ωB97X-D3(BJ) run on gaseous SiMe3(NEt2)⁺, doublet, cation of: (diethylamino)trimethylsilane finished: Hirshfeld spin population ρs(NEt₂) = 0.92